DFT results

Crystal	Space group	Theory	Result
LaY2Ru2	P4/mbm	DFT (r2SCAN)	ωp 3.14 eV; rms band velocity at the Fermi level 4.32 ×10⁵ m/s; ρ0λ product 22.7 ×10⁻¹⁶ Ω m²; ħω_p,min 2.66 eV; maximum plasma frequency 3.93 eV; resistivity–mean free path product along the best axis 15.3 ×10⁻¹⁶ Ω m²
VPt4Zn3	P4/mmm	DFT (r2SCAN)	ωp 4.20 eV; rms band velocity at the Fermi level 5.29 ×10⁵ m/s; ρ0λ product 16.3 ×10⁻¹⁶ Ω m²; ħω_p,min 3.75 eV; maximum plasma frequency 4.40 eV; resistivity–mean free path product along the best axis 14.9 ×10⁻¹⁶ Ω m²
In2Sn	Fm-3m	DFT (r2SCAN)	ωp 4.61 eV; rms band velocity at the Fermi level 10.4 ×10⁵ m/s; ρ0λ product 26.9 ×10⁻¹⁶ Ω m²
TiPd2	I4/mmm	DFT (r2SCAN)	ωp 4.48 eV; rms band velocity at the Fermi level 4.27 ×10⁵ m/s; ρ0λ product 11.6 ×10⁻¹⁶ Ω m²; ħω_p,min 3.23 eV; maximum plasma frequency 4.98 eV; resistivity–mean free path product along the best axis 9.39 ×10⁻¹⁶ Ω m²
CaCu6Sb2	P4/mmm	DFT (r2SCAN)	ωp 5.30 eV; rms band velocity at the Fermi level 7.87 ×10⁵ m/s; ρ0λ product 14.5 ×10⁻¹⁶ Ω m²; ħω_p,min 4.93 eV; maximum plasma frequency 5.47 eV; resistivity–mean free path product along the best axis 13.8 ×10⁻¹⁶ Ω m²
Sr3In2Sn3	Cmcm	DFT (r2SCAN)	ωp 1.84 eV; rms band velocity at the Fermi level 3.78 ×10⁵ m/s; ρ0λ product 59.9 ×10⁻¹⁶ Ω m²; ħω_p,min 1.68 eV; maximum plasma frequency 1.92 eV; resistivity–mean free path product along the best axis 54.9 ×10⁻¹⁶ Ω m²
NbMn3	R-3m	DFT (r2SCAN)	ωp 1.22 eV; rms band velocity at the Fermi level 1.09 ×10⁵ m/s; ρ0λ product 39.4 ×10⁻¹⁶ Ω m²; ħω_p,min 1.11 eV; maximum plasma frequency 1.27 eV; resistivity–mean free path product along the best axis 37.5 ×10⁻¹⁶ Ω m²
colusite Cu13Ge3WS16	-	DFT (r2SCAN)	ωp 1.37 eV; rms band velocity at the Fermi level 2.10 ×10⁵ m/s; ρ0λ product 59.4 ×10⁻¹⁶ Ω m²
Rh2Zn5	Pbam	DFT (r2SCAN)	ωp 4.62 eV; rms band velocity at the Fermi level 5.89 ×10⁵ m/s; ρ0λ product 16.2 ×10⁻¹⁶ Ω m²; ħω_p,min 2.84 eV; maximum plasma frequency 6.80 eV; resistivity–mean free path product along the best axis 8.36 ×10⁻¹⁶ Ω m²
LaRh2Al2	P4/nmm	DFT (r2SCAN)	ωp 3.75 eV; rms band velocity at the Fermi level 4.79 ×10⁵ m/s; ρ0λ product 17.3 ×10⁻¹⁶ Ω m²; ħω_p,min 2.94 eV; maximum plasma frequency 4.10 eV; resistivity–mean free path product along the best axis 14.4 ×10⁻¹⁶ Ω m²
FeNi2Rh9	P4/mmm	DFT (r2SCAN)	ωp 5.95 eV; rms band velocity at the Fermi level 4.34 ×10⁵ m/s; ρ0λ product 6.74 ×10⁻¹⁶ Ω m²; ħω_p,min 5.50 eV; maximum plasma frequency 6.16 eV; resistivity–mean free path product along the best axis 6.22 ×10⁻¹⁶ Ω m²
La2Pt6As	C2/m	DFT (r2SCAN)	ωp 3.29 eV; rms band velocity at the Fermi level 4.68 ×10⁵ m/s; ρ0λ product 22.7 ×10⁻¹⁶ Ω m²; ħω_p,min 2.97 eV; maximum plasma frequency 3.84 eV; resistivity–mean free path product along the best axis 16.9 ×10⁻¹⁶ Ω m²
Ag2AuZn3	Fmmm	DFT (r2SCAN)	ωp 7.03 eV; rms band velocity at the Fermi level 11.8 ×10⁵ m/s; ρ0λ product 12.2 ×10⁻¹⁶ Ω m²; ħω_p,min 6.60 eV; maximum plasma frequency 7.33 eV; resistivity–mean free path product along the best axis 11.6 ×10⁻¹⁶ Ω m²
La2Ag	P4/mmm	DFT (r2SCAN)	ωp 3.34 eV; rms band velocity at the Fermi level 3.30 ×10⁵ m/s; ρ0λ product 15.9 ×10⁻¹⁶ Ω m²; ħω_p,min 2.51 eV; maximum plasma frequency 3.68 eV; resistivity–mean free path product along the best axis 12.6 ×10⁻¹⁶ Ω m²
Sr2PdGa4Ge3	P-4m2	DFT (r2SCAN)	ωp 3.76 eV; rms band velocity at the Fermi level 6.51 ×10⁵ m/s; ρ0λ product 25.1 ×10⁻¹⁶ Ω m²; ħω_p,min 1.46 eV; maximum plasma frequency 4.49 eV; resistivity–mean free path product along the best axis 18.1 ×10⁻¹⁶ Ω m²
Mg2Co3Ga5	C2/c	DFT (r2SCAN)	ωp 2.23 eV; rms band velocity at the Fermi level 2.75 ×10⁵ m/s; ρ0λ product 29.4 ×10⁻¹⁶ Ω m²; ħω_p,min 2.01 eV; maximum plasma frequency 2.45 eV; resistivity–mean free path product along the best axis 25.1 ×10⁻¹⁶ Ω m²
MgNbRu2	P4/mmm	DFT (r2SCAN)	ωp 5.15 eV; rms band velocity at the Fermi level 5.99 ×10⁵ m/s; ρ0λ product 11.8 ×10⁻¹⁶ Ω m²; ħω_p,min 4.14 eV; maximum plasma frequency 5.59 eV; resistivity–mean free path product along the best axis 10.3 ×10⁻¹⁶ Ω m²
Mg2Ga6Sn	Imm2	DFT (r2SCAN)	ωp 5.73 eV; rms band velocity at the Fermi level 8.72 ×10⁵ m/s; ρ0λ product 14.0 ×10⁻¹⁶ Ω m²; ħω_p,min 4.76 eV; maximum plasma frequency 6.61 eV; resistivity–mean free path product along the best axis 11.0 ×10⁻¹⁶ Ω m²
CoZnGa	Pmmm	DFT (r2SCAN)	ωp 1.82 eV; rms band velocity at the Fermi level 2.63 ×10⁵ m/s; ρ0λ product 47.7 ×10⁻¹⁶ Ω m²; ħω_p,min 1.72 eV; maximum plasma frequency 1.91 eV; resistivity–mean free path product along the best axis 34.1 ×10⁻¹⁶ Ω m²
W2Fe3Pt4	C2/m	DFT (r2SCAN)	ωp 3.17 eV; rms band velocity at the Fermi level 3.87 ×10⁵ m/s; ρ0λ product 20.5 ×10⁻¹⁶ Ω m²; ħω_p,min 2.91 eV; maximum plasma frequency 3.59 eV; resistivity–mean free path product along the best axis 16.7 ×10⁻¹⁶ Ω m²
Zr2Ag	Cmcm	DFT (r2SCAN)	ωp 3.48 eV; rms band velocity at the Fermi level 3.03 ×10⁵ m/s; ρ0λ product 13.9 ×10⁻¹⁶ Ω m²; ħω_p,min 3.25 eV; maximum plasma frequency 3.70 eV; resistivity–mean free path product along the best axis 12.3 ×10⁻¹⁶ Ω m²
ordered HgTe0.2Se0.8	P3m1	r²SCAN+rVV10	ωp 0.40 eV; rms band velocity at the Fermi level 2.30 ×10⁵ m/s; ρ0λ product 871 ×10⁻¹⁶ Ω m²; ħω_p,min 0.23 eV; maximum plasma frequency 0.46 eV; resistivity–mean free path product along the best axis 635 ×10⁻¹⁶ Ω m²
Ca3Pd6Ga2	Im-3m	DFT (r2SCAN)	ωp 3.85 eV; rms band velocity at the Fermi level 5.17 ×10⁵ m/s; ρ0λ product 17.8 ×10⁻¹⁶ Ω m²
Rb2YTe3O12	R-3m	DFT (r2SCAN)	ωp 1.05 eV; rms band velocity at the Fermi level 1.46 ×10⁵ m/s; ρ0λ product 66.2 ×10⁻¹⁶ Ω m²; ħω_p,min 0.79 eV; maximum plasma frequency 1.44 eV; resistivity–mean free path product along the best axis 36.9 ×10⁻¹⁶ Ω m²
MgInGa	P-62m	DFT (r2SCAN)	ωp 5.78 eV; rms band velocity at the Fermi level 9.01 ×10⁵ m/s; ρ0λ product 14.1 ×10⁻¹⁶ Ω m²; ħω_p,min 4.74 eV; maximum plasma frequency 7.44 eV; resistivity–mean free path product along the best axis 9.18 ×10⁻¹⁶ Ω m²
LaScPt2Ga2	P-3m1	DFT (r2SCAN)	ωp 4.15 eV; rms band velocity at the Fermi level 4.88 ×10⁵ m/s; ρ0λ product 15.0 ×10⁻¹⁶ Ω m²; ħω_p,min 3.97 eV; maximum plasma frequency 4.23 eV; resistivity–mean free path product along the best axis 13.5 ×10⁻¹⁶ Ω m²
Pd5CuSb	P4/mmm	DFT (r2SCAN)	ωp 5.51 eV; rms band velocity at the Fermi level 6.04 ×10⁵ m/s; ρ0λ product 11.2 ×10⁻¹⁶ Ω m²; ħω_p,min 5.12 eV; maximum plasma frequency 6.22 eV; resistivity–mean free path product along the best axis 9.21 ×10⁻¹⁶ Ω m²
TiTa2Nb	F-43m	DFT (r2SCAN)	ωp 7.04 eV; rms band velocity at the Fermi level 4.89 ×10⁵ m/s; ρ0λ product 5.17 ×10⁻¹⁶ Ω m²; current spin polarisation P 17 %
Ba2Au4AlSn3	P-4m2	DFT (r2SCAN)	ωp 4.77 eV; rms band velocity at the Fermi level 7.37 ×10⁵ m/s; ρ0λ product 16.2 ×10⁻¹⁶ Ω m²; ħω_p,min 3.83 eV; maximum plasma frequency 5.18 eV; resistivity–mean free path product along the best axis 13.7 ×10⁻¹⁶ Ω m²
RhIrB	P2_1/m	DFT (r2SCAN)	ωp 6.04 eV; rms band velocity at the Fermi level 5.41 ×10⁵ m/s; ρ0λ product 7.70 ×10⁻¹⁶ Ω m²; ħω_p,min 4.73 eV; maximum plasma frequency 7.43 eV; resistivity–mean free path product along the best axis 5.41 ×10⁻¹⁶ Ω m²
YNb2Ru5B2	Cmmm	DFT (r2SCAN)	ωp 2.76 eV; rms band velocity at the Fermi level 3.36 ×10⁵ m/s; ρ0λ product 23.5 ×10⁻¹⁶ Ω m²; ħω_p,min 2.42 eV; maximum plasma frequency 3.30 eV; resistivity–mean free path product along the best axis 15.6 ×10⁻¹⁶ Ω m²
cubic LaNiO3	-	r²SCAN+U	ωp 3.46 eV; rms band velocity at the Fermi level 6.99 ×10⁵ m/s; ρ0λ product 29.4 ×10⁻¹⁶ Ω m²; current spin polarisation P 100 %